First-principles data

1. TiTa2Nb5C4 in P3m1, trigonal: SevenNet-l3i5 (machine-learned potential) compression modulus 201 GPa